rigid-ion Morse (force field) gives Mg4ZrSiO8 in C2/m (remark: without LO-TO splitting) a highest phonon wavenumber at q = 0 (without LO–TO splitting) of 878 cm^-1.
PET-OMat-S (machine-learned potential) predicts that BiBaO2Cl in Cmcm ((001) biaxial strain, ε = -2%) (remark: without LO-TO splitting) has a highest phonon wavenumber at q = 0 (without LO–TO splitting) of 543 cm^-1.
MACE-MPA-0 (machine-learned potential) gives PbSnZr2O6 in P4/mmm (remark: without LO-TO splitting) a highest phonon wavenumber at q = 0 (without LO–TO splitting) of 736 cm^-1.
PET-OMAD-S (machine-learned potential) gives SnPbSeTe in R3m (remark: without LO-TO splitting) a highest phonon wavenumber at q = 0 (without LO–TO splitting) of 120 cm^-1.